## BaNi2P4 (I4/mmm), r2SCAN structure
r2SCAN with spin–orbit coupling + Boltzmann transport with a constant relaxation time results
remark: the same calculation in r2SCAN missed its lab check on Hall coefficients for a constant mean free path
low-field Hall coefficient R$_0$ for H ∥ a at T = 295 K: 3.63 ×10⁻¹⁰ m³/C
low-field ordinary Hall coefficient R$_H$ at 295 K for B ∥ c: 3.11 ×10⁻¹⁰ m³/C
orientation-averaged normal Hall coefficient at 295 K (low field, negative for n-type conduction): 3.46 ×10⁻¹⁰ m³/C